DFT results

Q: What does r²SCAN+rVV10 give for ZnInAlS4 [I-4, #82]?
A: The ΔEf is -1.0 eV atom⁻¹.

Q: What does r²SCAN give for Sr2Pd4In3 [Cmce, #64]?
A: The ΔEf is -0.7 eV atom⁻¹.